Computed values

* 4H-SiC, doped with 10^18.3 cm⁻³ Al, grown at 1600 °C with anion share 1: HSE06 defect energies in mass action common logarithm of the number of holes per cubic centimeter 17.26, log10 of the compensating charge density in e/cm³ 12.55, dopant chemical potential relative to saturation -0.826 eV
* ZnTe:Cu (N_Cu = 10^20.5 cm⁻³, T$_{growth}$ = 1000 °C, anion share = 1): VASP (PBEsol with hybrid band edges) common logarithm of the number of holes per cubic centimeter 19.81, log10 of the compensating charge density in e/cm³ 19.63, log₁₀(solubility/cm⁻³) 20.00, dopant chemical potential relative to saturation 0.113 eV
* Σ5(310) grain boundary in cobalt with co-segregated boron and hafnium: DFT-PBE grain boundary energy (GBE) -1.21 J m⁻², work of separation 4.84 J m⁻², weakest-bound solute segregation energy -1.47 eV, GB expansion 1.20 Å
* NaTh$_3$As$_4$ in R$\bar{3}$m, (0001) slab: DFT (r2SCAN) γ$_{surf}$ 0.44 J m⁻²